CaNi2Cu3 (P6/mmm) by r²SCAN => density of electronic states at εF 0.45 per eV per atom
Ni6GeS2 (No. 107) by r²SCAN => density of electronic states at εF 0.49 per eV per atom
NiRh4Zn3 intermetallic (No. 47) by r²SCAN => density of electronic states at εF 0.61 per eV per atom
Fe15Ni intermetallic (No. 221) by r²SCAN => density of electronic states at εF 0.60 per eV per atom
cubic CsAuCl3 by r2SCAN+rVV10 => density of electronic states at εF 0.18 per eV per atom
hafnium titanium nitride (Hf3TiN) (No. 221) by r²SCAN => density of electronic states at εF 0.56 per eV per atom
BaZn13 intermetallic (No. 226) by r²SCAN => density of electronic states at εF 0.15 per eV per atom
Y4InTe2Se (No. 10) by r2SCAN+rVV10 => density of electronic states at εF 0.42 per eV per atom
MnNi2Zn2 (C2/m) by r²SCAN => density of electronic states at εF 0.40 per eV per atom
yttrium nickel rhodium silicide (YNiRhSi2) (No. 119) by r²SCAN => density of electronic states at εF 0.45 per eV per atom
Y2PdPt intermetallic (No. 31) by r²SCAN => density of electronic states at εF 0.60 per eV per atom
NbBS (No. 164) by r2SCAN+rVV10 => density of electronic states at εF 0.20 per eV per atom